First-principles data

With DD-PBE0 on HSE06 geometries, we obtain for the carbon–hydrogen complex (C<sub>B</sub>–H<sub>i</sub>) in cubic boron nitride (q = -1, S = 1/2, approximate Cs symmetry) (remark: this charge is never the stable one) a total net spin on boron atoms of 0.16 electrons, a total net spin on carbon atoms of 0.45 electrons, a total net spin on hydrogen atoms of 0.01 electrons and a total net spin on nitrogen atoms of 0.38 electrons. With HSE, we obtain for the boron–boron complex (B<sub>Mg</sub>–B<sub>Mg</sub>) in periclase (magnesium monoxide) (q = +1, S = 1/2, approximately C2 symmetry) (remark: this charge is never the stable one) a total net spin on boron atoms of 0.59 electrons, a total net spin on magnesium atoms of 0.03 electrons and a total net spin on oxygen atoms of 0.38 electrons.